Simulation summary

compound & space group & system & theory & computed direct band gap [eV] & observed \\
\hline
PbFCl-type ZrOS & - & (100) surface, slab thickness = 3.6 Å & HSE06@PBE & 3.632 & - \\
1T-HfS$_{2}$ & - & two-dimensional (2D) nanosheet, 2-layer-thick film & PBE0@PBE & 3.742 & - \\
Sn5ZnO6 & Pm & sheet, 2 layers & DFT-LDA & 1.633 & - \\
rhombohedral BiSbTe$_{3}$ & #160 & two-dimensional (2D) nanosheet, 3-layer-thick film & GGA-PBE & 0.345 & - \\
trigonal CaZn$_{2}$P$_{2}$ & #164 & (11-20) surface, slab thickness = 6.0 Å & HSE & 1.585 & - \\
trigonal PtS$_{2}$ & #164 & two-dimensional (2D) nanosheet, 3-layer-thick film & HSEsol & 1.691 & - \\
tetragonal InGa$_{2}$As$_{3}$ & #119 & (100) surface, slab thickness = 10.4 Å & r²SCAN & 1.106 & - \\
wurtzite AlP & - & (11-20) surface, slab thickness = 5.8 Å & PBE0@PBE & 2.947 & bulk AlP (phase not stated): smallest direct gap = 3.62 eV (77 K) \\